Calculated properties

## NiMn2O4 (P4122)
r2SCAN+U results
bulk modulus: 179 GPa
lab value: NiMn2O4 (Fd-3m): bulk modulus = 206 GPa

## Hf8TlIn2PbB6N2 (P3m1)
DFT (r2SCAN) results
bulk modulus: 132 GPa

## Fe2GaB2 (Pmmn)
DFT (r2SCAN) results
bulk modulus: 185 GPa

## Ti3GeN2 (P63/mmc)
DFT (r2SCAN) results
bulk modulus: 210 GPa

## Hf5Nb4C6 (C2/m)
DFT (r2SCAN) results
bulk modulus: 210 GPa

## Zn2H2O (I-4m2)
DFT (r2SCAN) results
bulk modulus: 25 GPa

## AgSbSe2 (R-3m)
r2SCAN+rVV10 results
bulk modulus: 69 GPa

## BeAl2C2 (P1)
DFT (PBEsol) results
bulk modulus: 171 GPa

## ZrTa2S7 (P21/m)
r2SCAN+rVV10 results
bulk modulus: 46 GPa

## LaHf2N4 (Pnma)
DFT (r2SCAN) results
bulk modulus: 193 GPa

## Y2Sc2C3 (I213)
r2SCAN+rVV10 results
bulk modulus: 79 GPa

## Cr4ReB3 (I4/mcm)
DFT (r2SCAN) results
bulk modulus: 212 GPa

## LiNiCuSi (F-43m)
DFT (r2SCAN) results
bulk modulus: 141 GPa

## MoFe3B4 (Pmmn)
DFT (r2SCAN) results
bulk modulus: 242 GPa

## BiInO4 (P2/c)
r2SCAN+rVV10 results
bulk modulus: 149 GPa

## Cu2Te (C2/m)
DFT-LDA results
bulk modulus: 47 GPa

## Ti4GaGe3Sb3Te (P-4m2)
DFT (PBEsol) results
bulk modulus: 105 GPa

## LaAcAl2O6 (Fm-3m)
DFT (r2SCAN) results
bulk modulus: 207 GPa

## LaMgB5O10 (P21/c)
DFT (r2SCAN) results
bulk modulus: 155 GPa

## Pb2ThO4 (R-3m)
DFT (r2SCAN) results
bulk modulus: 31 GPa

## KBi2 (C2/m)
r2SCAN+rVV10 results
bulk modulus: 20 GPa

## Y2Cu2O2(OH)SeS (R3m)
r2SCAN+D4 results
bulk modulus: 84 GPa

## KSr2Cr4P4 (C2/m)
r2SCAN+rVV10 results
bulk modulus: 27 GPa

## MgAl2SnN4 (Pc)
r2SCAN+rVV10 results
bulk modulus: 172 GPa